According to r2SCAN meta-GGA, Ba$_{2}$HfO$_{4}$ (space group I4/mmm) (remark: doubtful: two programs disagree under PBEsol) has a cell volume per atom of 16.6 Å³ per atom.
According to r2SCAN meta-GGA, RbRhS$_{2}$ (space group R3m) has a hole effective mass (harmonic mean over directions) of 1.302 m0.
According to HSEsol, PdAl$_{5}$ (space group I4/mcm) has a cell volume per atom of 16.6 Å³ per atom.
At the WC level, HfAgGa (space group Amm2) shows a calculated electronic band gap of 0.00 eV.